Calculated properties

monoclinic CsFeBP2O8(OH) [P2_1/c] by r2SCAN+U -> mean Bader basin volume (Cs) 35.3 Å³, mean Bader basin volume (Fe) 7.5 Å³, mean Bader basin volume (H) 3.2 Å³, mean Bader basin volume (B) 1.1 Å³, mean Bader basin volume (P) 2.8 Å³, mean Bader basin volume (O) 15.5 Å³